| Formula | System | Functional | Remark | Reactive adsorption energy from the gas (negative if exothermic) [eV] |
|---|---|---|---|---|
| AsH3 adsorbed on clean Si(100)-(2×2), primitive cell, buckled dimers | coverage 0.85 per nm², reacted: split into AsH2 (on Si) and H (on Si), 1 As-H bond opened | HSE06-D3//r2SCAN+rVV10 | the same calculation in r2SCAN+rVV10 missed its lab check; other products may be lower | -2.27 |
| SiMe3Cl adsorbed on aminated monoclinic HfO2(001), with 3.8 bridging NH2 and 3.8 bridging OH per nm² | coverage 0.95 per nm², reacted: split into SiC3H9 (on N) and Cl (on Hf), 1 Si-Cl bond opened | ωB97M-V//r2SCAN+rVV10 | not checked against measurements; the surface is metastable, as it has a lower form; other products may be lower | -1.15 |
| SiH2I2 precursor or reactant on a dried a-SiO2 film surface with strained, exposed Si and 1.4 free OH/nm² | coverage 0.69 per nm², reacted: split into SiHI2 (on O) and H (on Si), 1 Si-H bond opened | r2SCAN+rVV10 | this method missed its lab check; one small patch, and a learned potential made the glass; the surface is metastable, as it has a lower form; other products may be lower | -2.99 |
| O2 adsorbed on the clean NiAl(110) surface | coverage 1.08 per nm², reacted: split into 2 × O (on Al and Ni), 1 O-O bond opened | r2SCAN+rVV10 | this method missed its lab check | -6.64 |
| Si0.5Ge0.5(100) with OH on each dimer's Si and H on its Ge, on alternate sides of the row, with adsorbed H2O2 | coverage 0.82 per nm², reacted: split into O (on Si), OH (on Si) and OH2 (with OH from the surface, unbound), 1 O-O and 1 O-H bonds opened | HSE06-D3//r2SCAN+rVV10 | not checked against measurements; one random arrangement of the alloy; other products may be lower | -5.55 |
| MoF6 on clean Ta-terminated θ-TaN(0001) | coverage 1.12 per nm², reacted: split into MoF4 (on Ta) and 2 × F (on Ta), 2 Mo-F bonds opened | vdW-DF2 | the same calculation in r2SCAN+rVV10 missed its lab check; the surface is metastable, as it has a lower form; other products may be lower | -6.40 |
| CF on the Ru(0001) surface covered by one monolayer of H occupying fcc threefold hollows | coverage 0.99 per nm², reacted: CHF (with H from the surface, on Ru) | rev-vdW-DF2 | not checked against measurements; other products may be lower | -4.17 |
| trisilylamine adsorbed on bare α-Al2O3(0001) | coverage 0.73 per nm², reacted: split into Si3NH8 (on Al and O) and H (on Al), 1 Si-H bond opened | r2SCAN+rVV10 | not checked against measurements; other products may be lower | -2.51 |
| NH adsorbed on clean Ge(100)-(2×2), primitive cell, buckled dimers | coverage 0.78 per nm², reacted: its N on 2 Ge, inserted into a surface bond, and in the surface 1 Ge-Ge bond opened | HSE06-D3//r2SCAN+rVV10 | the same calculation in r2SCAN+rVV10 missed its lab check; other products may be lower | -3.84 |
| ClF3 on θ = 0.5 ML O (threefold hollows, 2×1) on Mo(110) | coverage 0.89 per nm², reacted: split into Cl (on Mo) and 3 × F (on Mo), 3 Cl-F bonds opened | vdW-DF2 | not checked against measurements | -11.01 |
| GeH4 adsorbed on the clean Si-Co-Si-terminated CoSi2(111) surface | coverage 0.91 per nm², reacted: split into GeH2 (on Co and Si) and 2 × H (on Si), 2 Ge-H bonds opened | rev-vdW-DF2 | not checked against measurements; other products may be lower | -1.64 |